First-principles data

## monoclinic Cl2 Cs2 F4 Nb1 [C2/m, no. 12]
HSE06 hybrid DFT results
largest absolute integrated magnetization in any Nb atomic sphere: 0.47 μB

## TlNi2SbO6 [R3]
HSE06 hybrid DFT results
largest absolute integrated magnetization in any Ni atomic sphere: 1.71 μB

## rhombohedral Cu2 Ir1 O6 Zn1 [R3, no. 146]
HSE06 hybrid DFT results
largest absolute integrated magnetization in any Cu atomic sphere: 1.01 μB
largest absolute integrated magnetization in any Ir atomic sphere: 0.64 μB

## BaSr2F8 [Cm]
HSE06 hybrid DFT results
largest absolute integrated magnetization in any F atomic sphere: 0.52 μB